Calculated properties

With r2SCAN+rVV10, we obtain for C14H12CuN4O4 (P21/c) an electron mass (at 4° from [10−1]) of 43 m_e. Calculations on RbAuNpTe3 (Cmcm, No. 63) with r2SCAN+rVV10 yield an electron mass (along a) of 2.5 m_e, an electron mass (along c) of 5.7 m_e and an electron mass (along b) of 9.2 m_e. With r2SCAN+rVV10, we obtain for KNbI3Cl3 (R3m, No. 160) an electron mass (in the ab plane) of 1.4 m_e and an electron mass (along c) of 1.5 m_e. Calculations on Ti3Pt4Bi4 (I-42m, No. 121) with r2SCAN meta-GGA yield an electron mass (in the ab plane) of 0.37 m_e and an electron mass (along c) of 1.1 m_e. Calculations on Na5VCl8 (Cmmm) with r2SCAN+U+rVV10 yield an electron mass (along a) of 11 m_e and an electron mass (along c) of 12 m_e. Calculations on BaPuO4(OH)·H2O (P-1, No. 2) with r2SCAN meta-GGA yield an electron mass (at 13° from b) of 9.8 m_e and an electron mass (at 14° from the normal to the ab plane) of 32 m_e. Calculations on TbCoO3 (Pnma, No. 62) with r2SCAN+U yield an electron mass (along c) of 0.92 m_e, an electron mass (along a) of 0.94 m_e and an electron mass (along b) of 6.8 m_e. Calculations on monoclinic BaBiO3 (C2/m, No. 12) with r2SCAN meta-GGA yield an electron mass (at 9° from the normal to the ab plane) of 0.16 m_e, an electron mass (at 9° from a) of 0.32 m_e and an electron mass (along b) of 0.37 m_e.